Computed values

Crystal, System, Theory, Remark, Electron barrier (interface that the polarization points away from) [eV], Electron barrier (interface that the polarization points toward) [eV], Hole barrier (interface that the polarization points away from) [eV], Hole barrier (interface that the polarization points toward) [eV]
polar Pca2_1 Hf0.5Zr0.5O2(001) slab between the (110) faces of two tungsten electrodes shorted together, "8 cation planes thick, ordered alloy, bcc W strained to fit the film, single domain, polarization counted from cubic fluorite, with Ge in place of all the outermost cations at its top interface, polarized toward the top interface", LDA on r2SCAN+rVV10 geometries, the same calculation in HSE06 missed its lab check; an interface reacted, 1.18, 1.17, 2.80, 2.81
polar orthorhombic Hf0.5Zr0.5O2(111) thin film (space group Pca2_1) with rhodium (111) top and bottom electrodes shorted together, "6 cation planes thick, ordered alloy, fcc Rh strained to fit the film, abrupt single-domain model, polarization counted from cubic fluorite, with 1/2 O removed and 1/2 N added for each outermost cation at its top interface, polarized away from the top interface", HSE06 band edges on the r2SCAN+rVV10 line-up, this method missed its lab check, 2.29, 2.60, 3.46, 3.15
a shorted capacitor of wurtzite GaN (0001) between MoO2-ended SrMoO3(001) electrodes, "8 cation planes thick, cubic perovskite SrMoO3 strained to fit the film, abrupt single-domain model", PBEsol with a finer k-mesh on r2SCAN+rVV10 geometries, "the same calculation in HSE06 missed its lab check; a band edge is near the Fermi level in r2SCAN+rVV10, so carriers may spill into the film; in GaN, electron barriers came out too high and hole barriers too low", 1.17, 0.09, 0.76, 1.84
"short-circuited metal/ferroelectric/metal stack of wurtzite Al0.67Sc0.33N (0001) on Pt(111), topped by Pd(111)", "8 cation planes thick, ordered alloy with zigzag chains of the rarer cation, fcc Pt and fcc Pd strained to fit the film, abrupt single-domain model, polarized away from the top interface", r2SCAN+rVV10, the same calculation in HSE06 missed its lab check, 2.05, 2.15, 1.25, 1.14
a shorted capacitor of polar (Pca21) Hf0.5Zr0.5O2 (001) between Mo(110) electrodes, "8 cation planes thick, ordered alloy, bcc Mo strained to fit the film, abrupt single-domain model, polarization counted from cubic fluorite, with V in place of all the outermost cations and 1/2 O added for each outermost cation at its top interface, polarized away from the top interface", HSE06 band edges on the r2SCAN+rVV10 line-up, this method missed its lab check; sensitive to spin, 2.62, 1.89, 3.17, 3.90
polar Pca2_1 Hf0.5Zr0.5O2(001) slab between the Ti faces of two TiN(111) electrodes shorted together, "8 cation planes thick, ordered alloy, rock-salt TiN strained to fit the film, abrupt single-domain model, polarization counted from cubic fluorite, with Ta in place of all the outermost cations and 1/2 O added for each outermost cation at its top interface, polarized toward the top interface", PBEsol on r2SCAN+rVV10 geometries, the same calculation in HSE06 missed its lab check, 0.76, 0.98, 3.29, 3.07
RuAl(110)/Pca2_1-Hf0.5Zr0.5O2(001)/RuAl(110) heterostructure under short-circuit boundary conditions, "8 cation planes thick, ordered alloy, CsCl-type RuAl strained to the film, abrupt single-domain model, polarization referenced to cubic fluorite, 1/2 O added per outermost cation at the top interface, P pointing away from the top interface", TASK on r2SCAN+rVV10 geometries, the same calculation in HSE06 missed its lab check, 2.03, 2.04, 3.32, 3.30
shorted MIM capacitor with a wurtzite AlN(0001) dielectric and Pt(111) electrodes, "8 cation planes thick, fcc Pt strained to fit the film, abrupt single-domain model, with 1 N added for each outermost cation at its top interface, polarized away from the top interface", RPBE on r2SCAN+rVV10 geometries, the same calculation in HSE06 missed its lab check; an electrode reconstructed, 3.59, 3.07, 0.73, 1.25
shorted capacitor of tetragonal (P4mm) BaTiO3 (001) on SrO-ended SrRuO3(001) and under TiN(001), "17 cation planes thick, ending in TiO2, cubic perovskite SrRuO3 and rock-salt TiN strained to fit the film, abrupt single-domain model, polarized away from the top interface, reached by spontaneous reversal from the opposite polarity", r2SCAN+rVV10, "the same calculation in HSE06 missed its lab check; the top electrode is strained by up to 6.1%; sensitive to spin; carriers spilled into the film in r2SCAN+rVV10, so barriers and fields reflect a pinned band edge, not the interface", -0.02, 0.08, 2.25, 2.15
"shorted parallel-plate capacitor made of (0001)-oriented WZ Ga0.67Sc0.33N and (111)-oriented, tantalum-terminated TaC electrodes", "8 cation planes in the film, cation-ordered with zigzag chains of the minority species, lattice mismatch taken up by straining the rock-salt TaC, sharp-interface monodomain model", PBEsol on r2SCAN+rVV10 geometries, the same calculation in HSE06 missed its lab check; a band edge may be pinned at the Fermi level, 1.03, 0.26, 1.99, 2.76
slab of Pca2_1 Hf0.5Zr0.5O2(001) in contact on both sides with the Si face of short-circuited CoSi2(001) electrodes, "8 cation planes thick, ordered alloy, fluorite-type CoSi2 strained to fit the film, abrupt single-domain model, polarization counted from cubic fluorite, with 1/2 F added for each outermost cation at its top interface, polarized away from the top interface", RPBE on r2SCAN+rVV10 geometries, the same calculation in HSE06 missed its lab check; the electrode is strained by up to 5.1%; an electrode reconstructed, 1.37, 1.40, 2.76, 2.73
tetragonal-phase (P4mm) PbZr0.5Ti0.5O3(001) with LaO-terminated LaNiO3(001) top and bottom contacts shorted together, "17 cation layers thick, (Zr,Ti)O2-terminated, ordered alloy, cubic perovskite LaNiO3 electrodes strained to the film, abrupt single-domain model", PBEsol on r2SCAN+rVV10 geometries, "the same calculation in HSE06 missed its lab check; the electrode is strained by up to 5.1%; sensitive to spin; carriers spilled into the film in r2SCAN+rVV10, so barriers and fields reflect a pinned band edge, not the interface", 1.59, -0.10, 0.83, 2.53